DFT results

We ran r²SCAN+rVV10 on the reaction InCl3(g) → InCl2* + Cl* (dissociative adsorption) at the two atoms of one dimer (bare Si and bare Si) on 2×1-reconstructed Si(001) with all other surface sites terminated by H (computational cell spanning 2.36 nm^2) and found that its change in the cell's outward dipole (with the products adsorbed, from the surface before the step) is -0.76 e Å.